DFT results

compound & space group & case & functional & energy of cleavage [J/m2] \\
\hline
Mo₂ZrO₈ & P3̄m1, trigonal & free-standing 2D crystal, 1 layer & PBE+D3(BJ) & 0.46 \\
SnZrSe₄ & C2/m, monoclinic & free-standing 2D crystal, 1 layer & DFT (LDA) & 0.22 \\
BiSbSe₃ & R3m, rhombohedral & free-standing 2D crystal, 2 layers & rev-vdW-DF2 & 0.37 \\
Bi4AsTe4Cl & C2/m & sheet, 2 layers & PBE+D3(BJ) & 0.46 \\